Computed values

Formula & Space group & System & Functional & Remark & Result \\
\hline
K_Sr–V_O co-doped perovskite SrHfO3 (2 K_Sr and 1 V_O in 8 formula units) & - & Pm-symmetry configuration, lowest in energy of those found, stress σ = 0, pseudocubic directions with c ≥ b ≥ a & PBEsol on r²SCAN+rVV10 geometries & this method missed its lab check & optical permittivity along a 4.31; optical permittivity along b 4.35; optical permittivity along c 4.28 \\
Si dangling bond with two Si and one O back bonds near the Si(001)/SiO2 interface & - & 1.2 Å into the Si from interface 1, total charge +1, reaction: Si-H + H on an anion → bare Si + H2 & HISS & one path at one site in one model; the same calculation in HSE06 missed its lab check & energy of the transition state relative to the neutral dangling bond alone, H2 in the gas and a hole at the valence edge of Si 0.15 eV; energy of the final state relative to the neutral dangling bond alone, H2 in the gas and a hole at the valence edge of Si -0.49 eV \\
wurtzite aluminum nitride & P63mc & pair made of Al-site Ge and N-site S (GeAl–SN), Q = -1, S = 1/2, point group ~Cs & PBEsol on HSE06 geometries & - & net spin on all the Al atoms 0.27 electrons; net spin on all the Ge atoms 0.37 electrons; net spin on all the N atoms 0.24 electrons; net spin on all the S atoms 0.13 electrons \\
monoclinic zirconium dioxide & P21/c & Zr-site Mn (MnZr), charge +1, spin 2, about C1 symmetry, nucleus: O with 1 Mn at 2.05 Å and 2 Zr at 2.36 to 2.37 Å, 2.05 Å from the atom with the most spin & PBEsol on HSE06 geometries & - & isotropic ¹⁷O hyperfine coupling a -5.57 MHz; axial ¹⁷O hyperfine coupling b (A∥ = a + 2b) -21.7 MHz; quadrupole coupling eQVzz/h of ¹⁷O -7.27 MHz; net spin on the atom (in its Voronoi cell) 0.589 electrons \\
TiO2 & I41/amd & anatase structure, in tension along [110], other stresses relaxed & RPBE & past the first instability in r2SCAN & true tensile stress (at 22.5% tensile strain) 30.7 GPa; true tensile stress (at 25% tensile strain) 32.7 GPa; true tensile stress (at 27.5% tensile strain) 34.3 GPa; true tensile stress (at 30% tensile strain) 35.6 GPa; true tensile stress (at 32.5% tensile strain) 36.5 GPa; true tensile stress (at 35% tensile strain) 37.2 GPa \\
ordered In0.25Al0.75P & P-43m & In-site Ru (RuIn), ordered phase of the alloy & HSE & - & zero phonon line (electron capture at charge +1) 1.33 eV; relaxation energy (electron capture at charge +1) 0.24 eV; mean phonon energy (electron capture at charge +1) 37 meV; lower bound on the Huang Rhys factor (electron capture at charge +1) 6.4; classical barrier to nonradiative capture (electron capture at charge +1) 1.24 eV; emission peak if radiative (electron capture at charge +1) 1.09 eV \\
a-InZnO (In:Zn = 1:1) & - & O atom (bonded to 2 In and 1 Zn at 1.89 to 2.12 Å), defect-free, melt-quenched sample 6 & r²SCAN & such values missed their lab check; a learned potential made the glass & quadrupole coupling C_Q of ¹⁷O 4.01 MHz; field-gradient asymmetry η 0.37 \\
RuTi & Pm-3m & vacancy-mediated migration of Cd, substituting for Ti, as a complex with a vacant Ti site & PBEsol on r²SCAN geometries & not checked against measurements; may not be converged with the cell's size & solute-vacancy binding energy (positive if they attract) -0.35 eV \\
amorphous Ga2O3 & - & Ga atom (bonded to 5 O; 3.91 Å from the defect) at an O vacancy (charge 0; the missing O was bonded to 4 Ga; nearest metals Ga at 2.0 Å, Ga at 2.1 Å, Ga at 2.3 Å, Ga at 2.3 Å and Ga at 3.1 Å) & r²SCAN & not checked against measurements; a learned potential made the glass; with the core hole its sign may differ & initial-state Ga 1s binding-energy shift (relative to its element's mean in the defect-free film) 0.24 eV; initial-state Ga 1s binding-energy shift (relative to the same atom without the defect) 0.06 eV \\
CO/NiSi2(111) (Si-terminated, Si precoverage 10.4 nm⁻²) & - & 1.15 nm² surface supercell & optB88-vdW//rev-vdW-DF2 & the same calculation in rev-vdW-DF2 missed its lab check on clean surfaces; it binds differently on the clean surface & change in adsorption energy from the clean surface (positive if weaker) 0.02 eV \\
a-InZnO (In:Zn = 1:2) & - & In atom (bonded to 6 O; 3.91 Å from the defect) at an O vacancy holding one H (charge -1; as H on metal; the missing O was bonded to 1 In and 3 Zn; nearest metals Zn at 1.9 Å, Zn at 2.1 Å, In at 2.3 Å, Zn at 2.4 Å and Zn at 2.8 Å) & HSE06 on r²SCAN geometries & such values missed their lab check, which had only other elements; a learned potential made the glass; it may ionize in a larger cell; metals trap two of the electrons, and in HSE06 such forms are almost never as stable as charge +1 & quadrupole coupling C_Q of ¹¹⁵In -217 MHz \\
(0001) surface of β-Si3N4 covered with NH2 (6.0 nm⁻²) and NH (6.0 nm⁻²) & - & reaction Al-N-H* + BCl3 → Al-N-BCl2* + HCl (next cycle's ligand exchange; following N-H* + AlMe3 → N-AlMe2* + CH4 and then N-AlMe2* + NH3 → N-AlMe(NH2)* + CH4 and then N-AlMe(NH2)* + NH3 → N-Al(NH2)2* + CH4; the grafted Al is bonded to one N and two NH2 of the surface), 1.50 nm² surface cell & r²SCAN+rVV10 & - & length of the new B-N bond in the product 1.37 Å \\
MoO2Cl2* → MoOCl2* + O* on I-precovered, Si-terminated tetragonal MoSi2(112) (5.6 I/nm²) & - & 1.24 nm² surface supercell & harmonic transition-state theory on r²SCAN+rVV10//rev-vdW-DF2 & the same calculation in rev-vdW-DF2 missed its lab check on clean surfaces' barriers; the surface itself rearranges; the layer rearranges into a higher form than its reference, and a lower one may exist; the search may have missed a lower arrangement of the layer; may be too fast, as any rise to the separated fragments isn't counted & log10 of the forward rate constant in s⁻¹ (200 °C) 7.9; log10 of the forward rate constant in s⁻¹ (300 °C) 8.9; log10 of the forward rate constant in s⁻¹ (400 °C) 9.5; log10 of the reaction probability per collision from the gas (300 °C, if the layer doesn't block it) 0.0 \\
gas-phase dissociation SbCl3(SMe2) → SbCl3 + Me2S & - & - & r²SCAN-D4//ωB97X-D3(BJ) & not checked against measurements & bond dissociation energy at 0 K 0.44 eV \\
otherwise H-covered Si(001)-2×1 & - & band of the Si-C stretch of CH3 bonded to Si (one mode per cell) at the reacting site after the step SiH3CH3(g) → SiH3* + CH3* (at the two atoms of one dimer (bare Si and bare Si)), 2.4 nm² cell & r²SCAN+rVV10 & the product may have lower forms & mean length of the stretching bonds 1.897 Å; Cartesian force constant between the bond's two atoms (along the bond) 12.6 eV/Å² \\
H_i in a-In-Hf-O (In:Hf = 5:1) & - & site-averaged & r²SCAN & a learned potential made the glass; not checked against measurements; leaves out levels buried in the valence band, so may be too shallow; some of its traps are shallow in r2SCAN, and may ionise in a larger cell & filled Kohn-Sham defect level relative to the conduction band minimum (charge -1, as a hydroxyl beside two trapped electrons) -0.41 eV \\
the reaction Rh(EtCp)(chd)* → Rh(cyclo[C(CHCH3)CHCHCHCH])(chd)* + H* on Rh(211) precovered with 7.3 CO per nm² & - & 1.78 nm² cell, chd: 1,3-cyclohexadiene & rev-vdW-DF2 & this method missed its lab check on clean surfaces' barriers & activation barrier from the adsorbed reactant 0.70 eV; energy of the transition state relative to the gas-phase reactant -2.01 eV \\
hydroxylated monoclinic HfO2(001), with 7.6 bridging OH per nm² & - & reaction O-H* + O-Ti(OiPr)3* → (O)2Ti(OiPr)2* + iPrOH (later ligand exchange; following O-H* + Ti(OiPr)4 → O-Ti(OiPr)3* + iPrOH; the grafted Ti is bonded to two O and one OH of the surface), 1.06 nm² surface cell & r²SCAN+rVV10 & - & change in the cell's outward dipole (after the step, with any gaseous product gone, from the surface before the step) 0.07 e Å \\
amorphous In-Ga-Zn oxide (In:Ga:Zn = 2:1:1) & - & In atom (with a share of the trapped electrons; neighbours O at 2.17, 2.21, 2.25 and 2.44 Å; nearest metal Ga at 3.18 Å; 4.09 Å from the defect) at interstitial H (charge -1; as a hydroxyl; nearest metals Ga at 2.2 Å, Zn at 2.3 Å, In at 2.4 Å, In at 3.0 Å and In at 3.0 Å) & r²SCAN & a learned potential made the glass; it may ionize in a larger cell; metals trap two of the electrons, and in HSE06 such forms are almost never as stable as charge +1 & gain of s electrons in the atom's sphere (relative to the same atom without the defect) 0.23 \\
amorphous InGaZnO4 of low density (5.53 g/cm³) & - & O atom (bonded to 1 In, 1 Ga and 1 Zn; 3.44 Å from the defect) at an O vacancy (charge +2; the missing O was bonded to 1 In, 1 Ga and 2 Zn; nearest metals Zn at 1.5 Å, Ga at 2.3 Å, In at 2.4 Å, Ga at 3.2 Å and Zn at 3.3 Å) & HSE06 on r²SCAN geometries & such values missed their lab check; a learned potential made the glass & quadrupole coupling C_Q of ¹⁷O 5.88 MHz \\
a-In–Ga–Zn–O with cation ratio In:Ga:Zn = 1:1:2 & - & In atom (neighbours O at 2.03, 2.10, 2.11 and 2.17 Å; nearest metal Ga at 2.65 Å; 2.31 Å from the defect) at an O vacancy holding one H (charge 0; as H on metal; the missing O was bonded to 1 In and 2 Zn; nearest metals Zn at 1.7 Å, Zn at 2.0 Å, In at 2.3 Å, Zn at 3.0 Å and Zn at 3.1 Å) & LAK on r²SCAN geometries & not checked against measurements; a learned potential made the glass; the isotropic part lacks core polarization; this form is never the stable one in HSE06 & isotropic ¹¹⁵In hyperfine coupling 1482 MHz; principal ¹¹⁵In hyperfine value (smallest in size) 1400 MHz; principal ¹¹⁵In hyperfine value (middle in size) 1406 MHz; principal ¹¹⁵In hyperfine value (largest in size) 1639 MHz \\
oxygen vacancy in 4:1:1 amorphous In-Ga-Sn oxide (In:Ga:Sn cation ratio) & - & site-averaged & r²SCAN + transition-state theory & a learned potential made the glass; not checked against measurements; leaves out hops that are too fast for the theory, which lowers the mean & log10 of the lowest-barrier hop's rate per second (charge +2, the vacancy moves, at 100 °C) 4.1; log10 of the lowest-barrier hop's rate per second (charge +2, the vacancy moves, at 250 °C) 6.7; log10 of the lowest-barrier hop's rate per second (charge +2, the vacancy moves, at 400 °C) 8.1 \\
β-silicon carbide & - & C-site Mo (MoC), charge state +2, Mo relaxed off-center & PBEsol (partly with r²SCAN force constants) + T-matrix & not checked against measurements; the defect's scattering is probably a little low; a charged defect's resonance can depend on the cell's size; from a small supercell, whose images affect the defect strongly & lowest resonant phonon-scattering frequency (sharp or broad, from the scattering phase shifts) 3.6 THz \\
Al(C2H5)3 adsorbed on Al/Ni-terminated NiAl(110) precovered with 2.4 dmap per nm² & - & 1.64 nm² cell, dmap: 1-dimethylamino-2-propoxide & optB88-vdW//rev-vdW-DF2 & the same calculation in rev-vdW-DF2 missed its lab check on clean surfaces; it may split as it lands; the layer has a lower arrangement that the search missed & adsorption energy (negative if bound) -0.78 eV \\
wurtzite ZnO & P63mc & Pd on Zn's site, charge -1, spin 1/2, about Cs symmetry, nucleus: O with 3 Zn at 1.90 to 1.95 Å and 1 Pd at 2.11 Å, 2.11 Å from the atom with the most spin, mean of 2 alike & HSE & - & net p spin on the atom (in its PAW sphere) 0.035 electrons \\
wurtzite gallium nitride & P63mc & pair made of Ga-site Mn and F in an interstitial position (Mn(Ga)–F(i)), charge -1, spin 2, about Cs symmetry, nucleus: Ga with 4 N at 1.94 to 1.96 Å, 3.2 Å from the atom with the most spin & PBEsol on HSE06 geometries & the isotropic part lacks core polarization & isotropic ⁶⁹Ga hyperfine coupling a 22.6 MHz; axial ⁶⁹Ga hyperfine coupling b (A∥ = a + 2b) 1.36 MHz \\
a-In–Ga–Zn–O with cation ratio In:Ga:Zn = 3:2:1 & - & O atom (neighbours In at 2.09 Å (which has 5 O), In at 2.09 Å (5 O), Zn at 2.17 Å (5 O), In at 2.39 Å (7 O)), non-defective cell, melt-quench realization 6, spectrum broadened by 1 eV, photon energies calibrated using the experimental ZnO peak & r²SCAN with a full core hole & such values missed their lab check; a learned potential made the glass & onset of the O K-edge absorption (where the cross-section reaches 0.25 Mb) 531.49 eV; centroid of the O K-edge absorption (over 528 to 548 eV) 538.50 eV; peak energy of the O K-edge absorption (1st of 5 peaks) 533.0 eV; peak energy of the O K-edge absorption (2nd of 5 peaks) 535.7 eV; peak energy of the O K-edge absorption (3rd of 5 peaks) 540.0 eV; peak energy of the O K-edge absorption (4th of 5 peaks) 542.1 eV \\
a-GaZnO (Ga:Zn = 5:1) & - & Zn atom (neighbours O at 1.88, 1.91 and 2.03 Å; nearest metal Ga at 3.14 Å; 2.59 Å from the defect) at an O vacancy (charge +2; the missing O was bonded to 2 Ga and 1 Zn; nearest metals Ga at 2.1 Å, Ga at 2.5 Å, Zn at 2.6 Å, Ga at 2.9 Å and Ga at 3.3 Å) & LAK on r²SCAN geometries & such values missed their lab check; a learned potential made the glass; includes a lasting rearrangement of the glass & quadrupole coupling C_Q of ⁶⁷Zn 42.8 MHz; field-gradient asymmetry η 0.66 \\
a-InZnO (In:Zn = 1:3) & - & O atom (neighbours Zn at 1.92 Å (which has 4 O), Zn at 1.95 Å (3 O), Zn at 1.98 Å (4 O), Zn at 2.05 Å (4 O); 2.71 Å from the defect) at an O vacancy (charge 0; the missing O was bonded to 1 In and 3 Zn; nearest metals Zn at 1.5 Å, Zn at 1.5 Å, In at 2.1 Å, Zn at 2.5 Å and Zn at 3.0 Å), broadened by 1 eV, energy scale aligned to the experimental peak of ZnO & r²SCAN with a full core hole & such values missed their lab check; a learned potential made the glass; it may ionize in a larger cell & onset of the O K-edge absorption (where the cross-section reaches 0.25 Mb) 531.84 eV; centroid of the O K-edge absorption (over 528 to 548 eV) 538.55 eV; peak energy of the O K-edge absorption (1st of 2 peaks) 534.4 eV; peak energy of the O K-edge absorption (2nd of 2 peaks) 536.8 eV \\
a-In–Ga–Zn–O with cation ratio In:Ga:Zn = 2:1:3 & - & H atom (of a hydroxyl; nearest O at 1.004 and 1.56 Å; its O has Zn at 1.97 Å (which has 4 O), In at 2.14 Å (6 O)) at interstitial H (charge -1; as a hydroxyl; nearest metals Zn at 2.3 Å, In at 2.5 Å, Zn at 2.6 Å, In at 2.8 Å and In at 2.8 Å) & r²SCAN & such values missed their lab check, which had only other elements; a learned potential made the glass; it may ionize in a larger cell; metals trap two of the electrons, and in HSE06 such forms are almost never as stable as charge +1 & quadrupole coupling C_Q of ²H 0.180 MHz; field-gradient asymmetry η 0.14 \\
anatase TiO2 (I41/amd) with Cl/(Cl+O) = 0.781% (4.6×10²⁰ cm⁻³) & - & neutral dopants in periodic images, cell of undoped host at r2SCAN, Cs, no SOC & TASK on r²SCAN geometries & the same calculation in HSE06 missed its lab check; another form is close in energy, and other methods may prefer it & theoretical change in the band gap on doping (between the host-like band edges) 0.057 eV \\
bare Ru(0001) & - & O atom (bonded to H and P; one of 2 alike) of intact adsorbed BuPO3H2, coverage 0.63 per nm² & PBEsol ΔSCF on r²SCAN+rVV10 geometries & not checked against measurements & core-level O 1s binding-energy shift (relative to O bonded to H and P in gaseous BuPO3H2, after adding the adsorbate-free surface's work function) -1.42 eV \\